PBEsol on HSE06 geometries gives a substitutional Ag impurity (AgSi) in Si (charge -2, spin 1/2, about C1 symmetry, nucleus: Si with 4 Si at 2.36 to 2.37 Å, 7.64 Å from the atom with the most spin) a spin-up minus spin-down electron count in the atom's Voronoi cell of 0.024 electrons.